Relaxed structures from a DFT study of an O vacancy near the interface of amorphous SiO2 on β-Ga2O3(-201)

They can include metastable forms and reference structures, such as a clean host or a free molecule. Learned potentials proposed many of the starting structures, and made any amorphous part.

A periodic cell (Ga60O155Si33, charge +1, net moment 1 μB), relaxed in r2SCAN:
248
Lattice="10.5862 0 0 0.3246 10.5813 0 0 0 27.0751" pbc="T T T"
Ga 4.313 6.697 0.083
Si 2.949 9.66 0.126
Ga 8.007 0.601 0.37
Ga 10.252 2.869 0.615
Ga 1.724 4.802 0.657
O 9.815 1.061 0.798
O 3.505 5.202 0.772
O 5.927 7.154 0.85
O 3.381 8.223 0.754
O 7.967 9.423 0.902
O 1.459 3.004 0.97
O 8.91 6.489 1.085
O 10.768 8.794 1.29
O 2.069 0.016 1.354
O 6.931 1.646 1.383
O 6.295 4.453 1.435
Ga 6.294 8.849 1.4
O 4.101 2.375 1.491
O 9.072 3.804 1.605
O 5.047 10.138 1.602
O 0.821 5.976 1.716
Ga 0.157 0.074 2.248
Ga 4.558 4.106 2.204
Ga 7.436 3.22 2.335
Ga 6.622 6.082 2.299
Ga 8.965 8.481 2.28
Ga 5.333 1.239 2.359
Ga 2.457 2.169 2.404
Ga 9.666 5.392 2.542
Ga 1.194 7.506 2.706
Ga 3.527 9.762 2.804
O 7.19 7.983 2.987
O 0.796 1.544 3.246
O 9.536 10.044 3.245
O 5.089 5.679 3.345
O 2.961 3.736 3.351
O 1.72 9.232 3.421
O 5.784 2.871 3.465
O 7.945 5.277 3.457
O 9.998 7.282 3.46
O 6.369 0.07 3.639
O 3.474 0.863 3.577
O 8.534 2.242 3.666
O 0.137 4.358 3.744
O 4.575 8.489 3.672
O 2.356 6.514 3.763
Ga 8.039 0.576 4.208
Ga 10.226 2.659 4.227
Ga 1.839 4.811 4.279
Ga 4.076 6.824 4.306
Ga 6.242 9.012 4.326
Ga 5.585 3.085 5.283
Ga 7.748 5.223 5.312
Ga 1.516 9.417 5.339
Ga 3.403 0.975 5.436
Ga 9.89 7.319 5.365
O 3.23 9.831 5.842
O 5.107 1.417 5.914
O 7.271 3.549 5.878
O 9.442 5.633 5.907
O 1.014 7.733 5.859
O 0.026 0.059 6.031
O 6.555 6.432 6.014
O 8.683 8.534 5.997
O 7.873 0.717 6.078
O 2.218 2.179 6.11
O 10.076 2.814 6.093
O 4.412 4.267 6.071
O 1.665 4.923 6.126
O 3.835 7.026 6.126
O 5.993 9.172 6.126
Ga 0.67 1.581 7.133
Ga 8.285 2.465 7.098
Ga 10.488 4.543 7.14
Ga 5.042 5.787 7.124
Ga 2.07 6.658 7.122
Ga 7.176 7.925 7.141
Ga 9.363 10.055 7.079
Ga 6.092 0.368 7.171
Ga 2.881 3.684 7.159
Ga 4.228 8.8 7.154
O 9.49 1.222 8.109
O 3.27 5.413 8.142
O 5.435 7.543 8.118
O 2.664 8.209 8.114
O 7.607 9.676 8.111
O 4.839 10.363 8.137
O 6.779 1.876 8.209
O 1.089 3.321 8.187
O 8.939 3.944 8.195
O 0.522 6.08 8.15
O 10.407 8.947 8.246
O 1.701 0.487 8.326
O 6.09 4.717 8.325
O 8.24 6.812 8.296
O 3.915 2.612 8.388
Ga 7.765 5.148 8.93
Ga 9.926 7.282 8.85
Ga 1.5 9.399 8.882
Ga 3.369 0.949 9.007
Ga 5.591 3.064 8.992
Ga 9.336 1.354 9.951
Ga 3.125 5.525 10
Ga 5.263 7.676 9.985
Ga 7.425 9.825 9.983
Ga 0.945 3.429 10.065
O 6.99 8.092 10.421
O 9.153 10.252 10.418
O 4.821 5.97 10.487
O 0.41 1.77 10.6
O 2.629 3.878 10.631
O 9.81 7.316 10.697
O 4.178 8.931 10.692
O 1.313 9.434 10.711
O 5.968 0.371 10.838
O 3.146 1.151 10.815
O 5.604 3.238 10.845
O 7.649 5.205 10.801
O 2.023 6.778 10.767
O 10.344 4.582 10.942
O 8.308 2.292 11.281
Ga 7.978 7.046 11.625
Ga 10.217 9.181 11.621
Ga 0.487 6.185 11.693
Ga 5.748 4.929 11.811
Ga 2.689 8.377 11.752
Ga 1.487 0.702 11.925
Ga 6.42 1.842 11.992
Ga 3.553 2.799 12.022
Ga 8.765 4.143 12.004
Ga 4.663 10.456 11.979
O 8.648 8.657 12.481
O 10.38 0.17 12.665
O 6.376 6.479 12.651
O 2.938 10.004 12.71
O 4.764 1.59 12.814
O 4.209 4.419 12.844
O 0.699 7.857 12.821
Ga 9.122 1.414 12.931
O 1.937 2.305 12.944
O 1.417 5.16 13.015
O 8.977 5.961 12.959
O 3.656 7.293 13.006
O 7.005 3.7 13.161
O 5.704 9.383 13.201
O 7.48 0.756 13.37
O 9.687 3.106 13.364
Ga 3.098 5.686 13.564
Ga 7.483 9.522 13.562
Ga 0.847 3.537 13.735
Ga 5.386 7.645 13.717
Si 8.422 6.588 14.434
Si 0.567 7.882 14.451
O 7.397 7.863 14.558
Si 7.015 3.877 14.813
O 0.88 9.389 14.903
O 1.684 6.872 15.049
O 9.795 7.228 15.058
O 7.811 5.261 15.178
O 5.511 3.962 15.438
O 4.861 7.262 15.413
O 7.678 2.564 15.522
O 0.755 4.185 15.45
O 9.241 0.366 15.623
O 3.154 5.152 15.622
Si 1.518 5.501 15.924
Si 0.496 10.448 16.043
O 1.125 1.175 16.218
Si 4.191 4.069 16.332
Si 8.102 1.271 16.378
O 3.257 2.757 16.355
Si 4.877 8.051 16.771
O 6.842 0.381 16.896
O 3.928 9.394 16.855
Si 2.1 2.026 17.215
O 6.386 8.505 17.228
O 0.956 5.955 17.345
O 0.598 9.558 17.384
O 8.898 1.716 17.707
O 4.522 4.534 17.853
O 4.251 7.127 17.967
Si 6.75 9.851 18.034
O 2.938 1.066 18.191
O 1.288 3.013 18.225
O 8.08 4.147 18.2
Si 3.817 10.154 18.288
Si 4.856 5.862 18.738
Si 10.754 6.293 18.711
O 9.13 6.457 18.664
Si 8.458 2.729 18.86
O 6.451 6.098 18.882
Si 1.054 9.199 18.88
O 5.36 10.229 18.851
Si 7.912 5.481 19.108
O 7.999 9.629 19.065
O 2.631 9.445 19.184
O 0.77 7.667 19.264
O 7.123 2.195 19.631
Si 0.629 3.478 19.635
O 0.515 5.084 19.708
O 9.745 2.835 19.827
O 10.634 10.105 19.782
O 4.168 5.781 20.202
Si 9.096 9.844 20.244
O 8.009 5.021 20.668
O 1.461 3.087 20.942
O 8.349 0.521 21.148
Si 7.139 1.565 21.131
O 9.189 8.576 21.265
O 5.776 0.731 21.449
O 3.685 2.196 21.754
Si 4.386 5.493 21.777
O 3.535 10.154 21.771
O 5.713 4.602 21.939
Si 7.308 4.393 21.989
Si 4.334 0.79 22.134
O 7.48 2.781 22.141
Si 2.498 3.214 22.138
O 0.768 0.713 22.232
O 3.096 4.681 22.338
Si 2.033 9.972 22.386
O 1.022 8.712 22.487
O 4.548 6.812 22.684
Si 9.914 8.621 22.709
O 7.973 5.114 23.254
O 9.418 7.323 23.521
O 9.435 9.961 23.496
O 1.791 2.722 23.562
Si 1.018 1.333 23.719
O 4.533 0.765 23.759
O 2.433 10.536 24.017
Si 8.147 6.469 24.111
Si 5.117 7.302 24.129
O 6.755 7.321 24.071
O 4.54 8.829 24.214
Si 4.044 10.272 24.623
O 10.428 1.224 24.778
Si 9.171 0.123 24.933
O 4.519 6.507 25.37
O 7.936 0.866 25.609
O 8.493 6.011 25.612
O 9.8 9.49 25.955
O 1.709 9.277 26.227
O 3.956 10.474 26.198
O 10.777 7.101 26.311
O 10.558 4.607 26.686
Si 9.638 6.003 26.748
Si 0.32 8.638 26.715

A periodic cell (Ga60O155Si33, charge +1, net moment 1 μB), relaxed in r2SCAN:
248
Lattice="10.5862 0 0 0.3246 10.5813 0 0 0 27.0751" pbc="T T T"
Si 2.986 9.554 0.121
Ga 4.379 6.805 0.161
Ga 8.067 0.72 0.31
Ga 10.251 2.913 0.296
Ga 1.722 5.019 0.585
O 3.534 5.323 0.795
O 6.039 7.265 0.807
O 8.054 9.531 0.833
O 9.762 1.178 0.962
O 1.413 3.24 0.962
O 3.53 8.31 1.046
O 8.942 6.692 1.103
O 2.102 0.055 1.224
O 10.728 9.047 1.212
O 6.961 1.779 1.296
Ga 6.386 8.974 1.33
O 4.126 2.509 1.436
O 6.354 4.582 1.397
O 9.192 3.963 1.454
O 5.168 10.273 1.568
O 0.891 6.183 1.742
Ga 0.17 0.188 2.231
Ga 7.558 3.341 2.183
Ga 4.617 4.221 2.179
Ga 9.04 8.591 2.223
Ga 5.378 1.382 2.3
Ga 2.463 2.335 2.307
Ga 6.719 6.205 2.266
Ga 9.76 5.493 2.444
Ga 3.608 9.844 2.677
Ga 1.272 7.633 2.759
O 7.248 8.133 2.962
O 0.879 1.634 3.231
O 5.172 5.814 3.309
O 9.586 10.13 3.292
O 5.833 2.993 3.403
O 3.035 3.824 3.356
O 8.039 5.399 3.408
O 1.784 9.342 3.389
O 3.512 0.949 3.488
O 10.063 7.427 3.454
O 6.424 0.23 3.619
O 8.587 2.389 3.598
O 0.197 4.486 3.712
O 4.623 8.636 3.691
O 2.436 6.623 3.789
Ga 10.29 2.778 4.141
Ga 8.1 0.718 4.152
Ga 1.904 4.915 4.241
Ga 4.162 6.95 4.277
Ga 6.295 9.17 4.27
Ga 5.632 3.162 5.218
Ga 7.808 5.297 5.25
Ga 3.446 1.058 5.336
Ga 9.938 7.405 5.332
Ga 1.576 9.502 5.302
O 7.314 3.631 5.834
O 1.062 7.824 5.839
O 3.272 9.931 5.829
O 5.14 1.501 5.871
O 9.487 5.721 5.882
O 0.078 0.121 6.016
O 7.928 0.803 6.035
O 10.128 2.884 6.032
O 4.466 4.337 6.041
O 6.615 6.494 5.988
O 8.735 8.603 5.997
O 2.273 2.241 6.081
O 1.713 4.996 6.095
O 3.897 7.11 6.105
O 6.056 9.254 6.084
Ga 8.33 2.536 7.043
Ga 9.407 10.126 7.045
Ga 6.13 0.443 7.123
Ga 0.717 1.648 7.085
Ga 2.931 3.749 7.112
Ga 10.535 4.613 7.09
Ga 5.095 5.856 7.084
Ga 2.116 6.732 7.088
Ga 7.224 7.994 7.105
Ga 4.273 8.878 7.116
O 9.524 1.287 8.076
O 8.983 4.012 8.144
O 3.307 5.477 8.107
O 0.565 6.148 8.118
O 5.484 7.615 8.085
O 2.709 8.279 8.089
O 7.644 9.753 8.084
O 4.886 10.431 8.111
O 6.817 1.949 8.163
O 1.121 3.38 8.15
O 10.438 9.014 8.237
O 1.726 0.553 8.311
O 6.126 4.784 8.299
O 8.277 6.881 8.282
O 3.945 2.681 8.364
Ga 9.968 7.341 8.832
Ga 7.808 5.206 8.886
Ga 1.536 9.459 8.863
Ga 3.401 1.014 8.967
Ga 5.628 3.126 8.951
Ga 9.358 1.377 9.916
Ga 5.293 7.712 9.95
Ga 0.965 3.458 10.026
Ga 3.139 5.563 9.963
Ga 7.445 9.865 9.954
O 4.834 6.008 10.449
O 7.015 8.132 10.405
O 9.173 10.283 10.413
O 0.424 1.804 10.578
O 2.642 3.918 10.606
O 9.841 7.34 10.686
O 4.202 8.95 10.68
O 1.332 9.453 10.699
O 5.989 0.403 10.825
O 3.161 1.183 10.781
O 5.619 3.27 10.809
O 7.679 5.226 10.762
O 2.042 6.806 10.756
O 10.379 4.607 10.933
O 8.323 2.317 11.246
Ga 7.998 7.061 11.598
Ga 10.237 9.195 11.616
Ga 0.521 6.207 11.691
Ga 2.714 8.396 11.741
Ga 5.745 4.951 11.767
Ga 1.501 0.723 11.898
Ga 4.681 10.481 11.95
Ga 6.427 1.883 11.985
Ga 3.556 2.823 11.992
Ga 8.785 4.158 11.965
O 8.67 8.661 12.474
O 6.378 6.49 12.602
O 10.401 0.185 12.654
O 2.955 10.03 12.686
O 4.765 1.613 12.789
O 4.22 4.44 12.819
Ga 9.13 1.423 12.889
O 1.943 2.33 12.921
O 8.952 5.941 12.947
O 0.7 7.844 12.856
O 1.43 5.187 13.038
O 3.642 7.305 13.013
O 6.964 3.655 13.157
O 5.703 9.393 13.184
O 7.495 0.758 13.343
O 9.682 3.116 13.332
Ga 7.485 9.525 13.53
Ga 3.121 5.687 13.587
Ga 0.839 3.552 13.711
Ga 5.394 7.646 13.689
Si 8.372 6.551 14.418
Si 0.532 7.849 14.488
O 7.366 7.845 14.514
Si 6.944 3.819 14.81
O 0.848 9.361 14.944
O 9.742 7.187 15.056
O 7.718 5.23 15.152
O 1.62 6.853 15.171
O 0.697 4.156 15.439
O 4.835 7.175 15.363
O 7.638 2.519 15.526
O 5.434 3.841 15.464
O 3.125 5.098 15.617
O 9.216 0.326 15.659
Si 1.49 5.433 15.964
Si 0.433 10.353 16.137
Si 8.055 1.22 16.384
Si 4.137 4.028 16.389
O 1.081 1.045 16.468
O 3.086 2.808 16.559
Si 4.863 7.986 16.712
O 3.919 9.332 16.803
O 6.803 0.316 16.905
O 6.388 8.423 17.121
Si 2.077 1.903 17.435
O 0.424 9.368 17.419
O 1.008 5.714 17.47
O 8.833 1.68 17.726
O 4.542 4.533 17.88
O 4.244 7.101 17.945
Si 6.732 9.728 18
O 3.086 0.978 18.258
O 7.887 4.045 18.253
Si 3.808 10.012 18.28
O 1.254 2.7 18.623
Si 4.87 5.87 18.752
Si 0.204 6.1 18.818
O 9.168 6.225 18.751
Si 8.265 2.618 18.88
O 6.463 6.139 18.888
Si 0.963 9.055 18.907
O 5.347 10.005 18.856
O 7.975 9.484 19.024
O 2.546 9.345 19.084
Si 7.846 5.385 19.167
O 0.762 7.509 19.323
O 6.944 2.003 19.588
O 10.545 9.956 19.823
O 9.504 2.751 19.929
Si 0.418 3.297 19.859
O 0.539 4.899 19.871
O 4.217 5.798 20.232
Si 8.996 9.691 20.27
O 7.853 4.907 20.72
Si 6.936 1.393 21.101
O 8.177 0.372 21.152
O 9.041 8.431 21.286
O 5.552 0.628 21.42
O 0.916 2.908 21.453
O 3.443 2.123 21.585
O 3.396 10.021 21.662
Si 4.335 5.508 21.817
Si 4.08 0.688 22.058
O 7.263 2.622 22.089
Si 7.201 4.239 22.052
O 5.624 4.592 22.112
O 2.978 4.657 22.208
O 0.83 0.459 22.283
Si 2.444 3.176 22.252
O 0.887 8.511 22.381
Si 2.015 9.68 22.535
Si 9.838 8.413 22.711
O 4.388 6.8 22.766
Si 0.478 1.833 22.969
O 8.051 4.768 23.299
O 9.386 7.04 23.426
O 1.728 2.645 23.627
O 9.37 9.702 23.59
O 4.159 0.764 23.682
O 9.78 1.664 23.88
O 6.749 6.919 23.938
O 2.585 9.591 24.032
Si 8.17 6.176 24.095
Si 5.189 7.296 24.119
O 5.168 8.916 24.099
Si 4.081 10.015 24.525
Si 9.17 0.31 24.691
O 4.45 6.766 25.432
O 7.896 0.738 25.546
O 8.441 5.848 25.643
O 10.594 10.355 25.772
O 10.007 7.805 26.074
O 4.013 10.199 26.12
O 1.853 8.757 26.372
O 0.253 5.301 26.524
Si 0.297 9.008 26.62
Si 9.592 6.342 26.671

A periodic cell (Ga60O155Si33), relaxed in r2SCAN:
248
Lattice="10.5862 0 0 0.3246 10.5813 0 0 0 27.0751" pbc="T T T"
Si 2.973 9.627 0.102
Ga 4.332 6.754 0.153
Ga 8.104 0.588 0.363
Ga 1.851 4.832 0.657
O 9.863 1.084 0.828
O 3.624 5.229 0.871
O 5.988 7.172 0.857
O 3.334 8.233 0.926
O 8.098 9.391 0.898
O 1.539 3.052 0.965
O 9.008 6.451 1.019
O 10.757 8.928 1.243
O 2.178 0.072 1.312
O 9.327 3.727 1.279
Ga 6.415 8.863 1.348
O 7.043 1.611 1.428
O 6.436 4.442 1.401
O 4.207 2.385 1.462
O 5.19 10.142 1.624
O 0.941 6.052 1.7
Ga 7.698 3.221 2.09
Ga 0.197 0.155 2.184
Ga 4.7 4.084 2.218
Ga 6.77 6.077 2.244
Ga 2.538 2.176 2.322
Ga 9.817 5.275 2.322
Ga 9.082 8.538 2.312
Ga 5.426 1.266 2.365
Ga 1.307 7.542 2.685
Ga 3.626 9.749 2.717
O 7.296 8.002 2.988
O 0.921 1.523 3.268
O 5.253 5.68 3.347
O 9.625 10.113 3.283
O 5.839 2.886 3.446
O 3.062 3.714 3.355
O 8.125 5.263 3.352
O 10.118 7.37 3.441
O 1.831 9.234 3.388
O 3.567 0.847 3.535
O 8.634 2.335 3.603
O 6.453 0.109 3.669
O 0.229 4.382 3.681
O 4.656 8.503 3.674
O 2.466 6.526 3.751
Ga 8.114 0.673 4.156
Ga 10.345 2.679 4.151
Ga 1.932 4.822 4.222
Ga 4.192 6.82 4.264
Ga 6.323 9.038 4.281
Ga 5.657 3.091 5.241
Ga 7.851 5.207 5.199
Ga 9.979 7.324 5.309
Ga 1.604 9.421 5.284
Ga 3.481 0.98 5.374
O 7.345 3.564 5.843
O 1.095 7.747 5.839
O 3.301 9.847 5.831
O 5.172 1.431 5.909
O 9.517 5.643 5.862
O 0.117 0.045 6.021
O 7.963 0.743 6.042
O 10.164 2.814 6.038
O 6.663 6.411 5.969
O 8.773 8.528 5.986
O 2.304 2.17 6.098
O 4.491 4.265 6.059
O 1.738 4.922 6.081
O 3.927 7.022 6.093
O 6.079 9.165 6.091
Ga 9.441 10.056 7.039
Ga 6.163 0.373 7.138
Ga 0.746 1.579 7.097
Ga 8.359 2.473 7.053
Ga 2.953 3.685 7.127
Ga 10.561 4.547 7.083
Ga 5.131 5.786 7.08
Ga 2.146 6.659 7.079
Ga 7.26 7.915 7.094
Ga 4.305 8.799 7.113
O 9.556 1.228 8.081
O 3.326 5.413 8.113
O 0.586 6.084 8.11
O 5.512 7.538 8.081
O 2.739 8.206 8.087
O 7.675 9.687 8.079
O 4.913 10.357 8.118
O 6.849 1.887 8.184
O 1.148 3.323 8.155
O 9.011 3.951 8.152
O 10.468 8.951 8.236
O 1.762 0.487 8.314
O 6.155 4.72 8.304
O 8.306 6.817 8.28
O 3.975 2.615 8.377
Ga 9.996 7.28 8.83
Ga 7.834 5.147 8.896
Ga 1.568 9.393 8.858
Ga 3.434 0.946 8.981
Ga 5.654 3.068 8.968
Ga 9.373 1.343 9.924
Ga 5.303 7.669 9.947
Ga 0.98 3.424 10.032
Ga 3.154 5.524 9.97
Ga 7.456 9.829 9.951
O 7.024 8.096 10.398
O 9.183 10.247 10.405
O 4.851 5.966 10.454
O 0.443 1.767 10.576
O 2.659 3.877 10.609
O 2.045 6.773 10.739
O 9.849 7.306 10.682
O 4.21 8.92 10.661
O 1.345 9.419 10.691
O 5.997 0.378 10.809
O 3.175 1.146 10.79
O 5.64 3.244 10.824
O 7.693 5.199 10.769
O 10.383 4.575 10.923
O 8.341 2.289 11.254
Ga 8.001 7.032 11.602
Ga 10.246 9.165 11.61
Ga 0.527 6.176 11.687
Ga 2.723 8.367 11.728
Ga 5.747 4.923 11.802
Ga 1.512 0.698 11.905
Ga 4.689 10.456 11.948
Ga 6.441 1.851 11.983
Ga 3.561 2.806 12.019
Ga 8.794 4.133 11.977
O 8.671 8.639 12.47
O 10.407 0.161 12.647
O 6.385 6.473 12.619
O 2.965 9.998 12.684
O 4.777 1.589 12.79
O 4.209 4.428 12.84
O 0.705 7.848 12.834
Ga 9.143 1.401 12.918
O 1.945 2.307 12.929
O 8.969 5.929 12.946
O 1.44 5.152 13.014
O 3.668 7.272 12.973
O 6.977 3.659 13.162
O 5.719 9.371 13.17
O 7.498 0.737 13.329
O 9.699 3.096 13.345
Ga 7.496 9.504 13.542
Ga 3.106 5.692 13.62
Ga 0.855 3.537 13.742
Ga 5.394 7.636 13.711
Si 8.394 6.545 14.42
O 7.372 7.831 14.53
Si 0.54 7.862 14.468
Si 6.96 3.831 14.822
O 9.764 7.186 15.045
O 0.82 9.359 14.966
O 1.659 6.853 15.07
O 7.76 5.226 15.156
O 0.712 4.192 15.45
O 4.755 7.248 15.37
O 7.622 2.517 15.527
O 5.457 3.925 15.467
O 9.177 0.333 15.639
O 3.118 5.129 15.648
Si 1.479 5.491 15.967
Si 0.421 10.417 16.114
O 1.062 1.14 16.265
Si 8.035 1.228 16.409
O 3.167 2.746 16.387
Si 4.138 4.032 16.378
Si 4.746 8.007 16.756
O 6.767 0.333 16.897
O 3.776 9.328 16.887
O 6.266 8.469 17.137
Si 2.036 1.988 17.272
O 0.911 5.94 17.387
O 0.475 9.566 17.475
O 8.831 1.665 17.738
O 4.45 4.489 17.902
O 4.151 7.061 17.949
Si 6.653 9.769 18.003
O 2.922 1.036 18.204
O 8.015 4.079 18.192
O 1.204 2.942 18.293
Si 3.707 10.093 18.331
O 6.403 6.097 18.747
O 9.069 6.372 18.7
Si 4.806 5.84 18.764
Si 10.694 6.256 18.769
O 5.274 10.118 18.844
Si 8.362 2.668 18.898
Si 0.899 9.219 19
O 7.903 9.461 18.999
Si 7.814 5.417 19.086
O 2.493 9.458 19.235
O 0.65 7.658 19.32
O 6.973 2.127 19.558
Si 0.557 3.416 19.717
O 0.468 5.032 19.745
O 9.646 2.795 19.877
O 10.406 10.1 19.86
O 4.227 5.798 20.268
Si 8.861 9.748 20.288
O 7.745 4.93 20.627
O 1.426 3.018 21.002
O 7.804 0.322 21.14
Si 6.719 1.51 21.054
O 5.18 1.042 21.315
O 9.04 8.512 21.322
Si 4.274 5.555 21.886
O 2.568 0.131 21.982
Si 7.164 4.284 22.005
O 7.191 2.669 22.066
O 5.591 4.644 22.165
O 2.825 4.93 22.307
Si 3.912 1.031 22.353
Si 2.122 3.463 22.403
O 3.419 2.533 22.572
O 4.513 6.877 22.787
Si 9.61 8.658 22.842
O 0.591 9.225 22.837
O 8.196 4.796 23.128
Si 1.936 10.095 23.205
O 9.362 7.198 23.504
O 1.029 3.273 23.61
O 8.687 9.752 23.609
O 4.467 0.544 23.791
O 3.007 9.159 23.983
O 9.489 1.518 24.113
Si 8.282 6.106 24.067
O 6.776 6.63 24.123
O 1.31 0.769 24.203
Si 5.266 7.158 24.215
O 5.527 8.74 24.442
Si 0.377 2.082 24.571
Si 4.36 9.816 24.61
Si 8.687 0.252 24.762
O 4.387 6.598 25.441
O 8.692 5.644 25.551
O 7.518 0.774 25.72
O 9.923 9.967 25.833
O 10.487 7.432 26.155
O 4.133 10.134 26.186
O 1.712 9.303 26.261
O 0.362 4.909 26.574
Si 10.803 8.908 26.635
Si 9.778 6.068 26.659
Ga 10.534 2.753 27.053
